Compound  Symmetry  Functional  Formation energy per atom [eV atom⁻¹]
orthorhombic Rh₂PtSb  #71  r²SCAN  -0.20
tetragonal La₂Ag₃InAl₄  #115  r²SCAN  -0.43